{"formula": "barium aluminum silicide (Ba3Al2Si2)", "sg": "Immm, orthorhombic", "case": "(100)-oriented surface, 8.5-Å-thick slab", "xc": "PBE", "work function [eV]": 2.7}
{"formula": "Co2Cu2Al intermetallic", "sg": "I4/mmm, tetragonal", "case": "(001)-oriented surface, 7.3-Å-thick slab", "xc": "PBE", "work function [eV]": 4.4}
{"formula": "Au2CuSn intermetallic", "sg": "P4mm, tetragonal", "case": "(110)-oriented surface, 7.5-Å-thick slab", "xc": "r2SCAN", "work function [eV]": 4.6}
{"formula": "(110)-oriented rutile hafnium oxide surface", "sg": "P4_2/mnm, tetragonal", "case": "3.5-Å-thick slab", "xc": "r2SCAN", "work function [eV]": 5.9, "experimental value": "HfO2 (phase not stated): work function = 2.82 eV (apparent (Richardson) work function, above 1500 K, thermionic emission)"}
{"formula": "(0001)-oriented tellurium-I surface", "case": "10.0-Å-thick slab", "xc": "PBE", "work function [eV]": 4.5, "experimental value": "Te (P3121): work function = 4.73 eV (thermal work function)"}
{"formula": "AsBrZr", "case": "O substituting for Br in a sheet, 1 in every 12 substituted", "xc": "LDA", "remark": "doubtful", "work function [eV]": 5.1}
{"formula": "hafnium iron germanide (HfFe6Ge6)", "sg": "P6/mmm, hexagonal", "case": "(10-11)-oriented surface, 3.8-Å-thick slab", "xc": "PBEsol", "remark": "not the ground state", "work function [eV]": 4.6}
{"formula": "Mg3Sn intermetallic", "case": "(0001) thin film, ca. 10 Å thick, outermost magnesium exchanged for silver", "xc": "PBEsol", "work function [eV]": 4.5}
{"formula": "(0001)-oriented silver surface", "sg": "R-3m, rhombohedral", "case": "21.8-Å-thick slab", "xc": "PBEsol", "work function [eV]": 4.6, "experimental value": "Ag (Fm-3m): work function = 4.3 eV (approximate)"}
{"formula": "CoNi2 intermetallic", "case": "(0001) thin film, approximately 12 Å thick, {111} in cubic notation, with platinum replacing the outermost nickel", "xc": "LDA", "work function [eV]": 5.6}
{"formula": "PdNiGe2", "sg": "Pmn21", "case": "(100) surface, 7.1 Å film", "xc": "MS2", "work function [eV]": 4.6}
{"formula": "MgAg intermetallic", "sg": "R-3m, rhombohedral", "case": "(11-20)-oriented surface, 6.0-Å-thick slab", "xc": "LDA", "work function [eV]": 3.8}
{"formula": "Mn2Fe2Co", "sg": "C2/m", "case": "(100) surface, 5.7 Å film", "xc": "r2SCAN", "work function [eV]": 4.0}
{"formula": "mackinawite (iron(II) sulfide)", "case": "nanosheet, 2L", "xc": "rVV10", "remark": "doubtful", "work function [eV]": 5.0}
{"formula": "(100)-oriented AsCaFe2P surface", "sg": "I4mm, tetragonal", "case": "7.8-Å-thick slab", "xc": "r2SCAN", "remark": "doubtful", "work function [eV]": 4.2}
{"formula": "(110)-oriented GeMoSi surface", "sg": "I4mm, tetragonal", "case": "6.9-Å-thick slab", "xc": "PBEsol", "work function [eV]": 4.3}
{"formula": "HfSe2", "case": "neutral Hf vacancy in a sheet, under +1% of biaxial strain in its plane, 36-atom cell", "xc": "PBE", "work function [eV]": 6.0}
{"formula": "sodium bismuthide", "case": "(110) thin film, ca. 13 Å thick, outermost sodium exchanged for silver", "xc": "r2SCAN+D4", "work function [eV]": 3.8}
{"formula": "PtBi2", "sg": "P31m", "case": "(10-10) surface, 17.3 Å film", "xc": "r2SCAN+SOC", "work function [eV]": 4.2}
{"formula": "ruthenium", "case": "(10-10) thin film, ca. 7 Å thick, outermost ruthenium exchanged for iridium", "xc": "PBE", "work function [eV]": 5.3}
{"formula": "RuCo5", "sg": "P2/m", "case": "(001) surface, 12.4 Å film", "xc": "r2SCAN", "work function [eV]": 5.1}
{"formula": "(010)-oriented cementite-type PPd3 surface", "case": "11.1-Å-thick slab", "xc": "PBEsol", "work function [eV]": 4.5}
{"formula": "tantalum niobium nitride (TaNb2N3)", "sg": "Cm, monoclinic", "case": "(010)-oriented surface, 5.9-Å-thick slab", "xc": "r2SCAN", "work function [eV]": 4.2}
{"formula": "Ir3Pt intermetallic", "sg": "Pmmn, orthorhombic", "case": "(010)-oriented surface, 3.8-Å-thick slab", "xc": "PBEsol", "work function [eV]": 5.9}
{"formula": "molybdenum gallium arsenide (MoGaAs)", "sg": "I4mm, tetragonal", "case": "(100)-oriented surface, 4.9-Å-thick slab", "xc": "RPBE", "work function [eV]": 4.5}
{"formula": "(11-20)-oriented C2MoSi surface", "sg": "R3m, rhombohedral", "case": "9.3-Å-thick slab", "xc": "PBEsol", "work function [eV]": 4.5}
{"formula": "AuAg", "sg": "Pmmn", "case": "(010) surface, 10.1 Å film", "xc": "revPBE", "work function [eV]": 4.4}
{"formula": "strontium copper antimonide (SrCu2Sb2)", "sg": "P4/nmm, tetragonal", "case": "(100)-oriented surface, 6.8-Å-thick slab", "xc": "PBEsol", "work function [eV]": 4.1}
{"formula": "Cu5Zn2 intermetallic", "sg": "R-3m, rhombohedral", "case": "(11-20)-oriented surface, 5.3-Å-thick slab", "xc": "r2SCAN", "work function [eV]": 4.3}
{"formula": "D022 TiAl3", "sg": "I4/mmm", "case": "(100) surface, 3.8 Å film", "xc": "PBEsol", "work function [eV]": 4.3}
{"formula": "iron monoboride", "case": "(001) thin film, ca. 7 Å thick, outermost boron exchanged for aluminum", "xc": "PBE", "work function [eV]": 4.0}
{"formula": "cobalt", "case": "(001) thin film, ca. 9 Å thick, outermost cobalt exchanged for copper", "xc": "PBEsol", "work function [eV]": 4.7}